- Cd3Zn2Se4Te (R3m, No. 160), neutral v_Zn defect (next to 3 Se and 1 Te), 40-atom supercell, elemental reference states: DFT-HSE06 (remark: doubtful: it includes the strain energy of another functional's geometry) formation energy 3.37 eV
- TiNb2Ga4 (I4/mmm), W substituting for Ti, 1 in 4: r2SCAN+D3(BJ) average DOS within approximately ±0.4 eV of the Fermi level 0.433 states/eV per atom
- intermetallic Nb2Mn3Pt (R-3m, No. 166), Ag_Pt defect, 1/4 substitution: DFT-r2SCAN average DOS within approximately ±0.4 eV of the Fermi level 0.962 states/eV per atom
- FeAlGe (iron aluminum germanide) (P4/nmm, No. 129): HISS average DOS within approximately ±0.2 eV of the Fermi level 0.294 states/eV per atom
- intermetallic ScCu2Al3 (P6/mmm, No. 191), Hf_Sc defect, 16.7% Hf substitution: r2SCAN+SOC average DOS within approximately ±0.4 eV of the Fermi level 0.300 states/eV per atom
- InAlSb2 (indium aluminum antimonide) (R3m, No. 160), Cd_Al defect, 1/7 substitution: DFT-r2SCAN length of lattice vector a 4.501 Å, cell parameter along the c axis 22.25 Å, mean dopant–neighbour distance over the 4 closest atoms 2.814 Å, per-atom volume change ΔV/V0 0.822 %
- (010) imiterite Ag2HgS2 surface, slab thickness = 15.7 Å: PBEsol+D3(BJ) E_vac − E_VBM 5.30 eV
- intermetallic TiZnGa (P-6m2, No. 187): DFT-r2SCAN average DOS within approximately ±0.4 eV of the Fermi level 0.426 states/eV per atom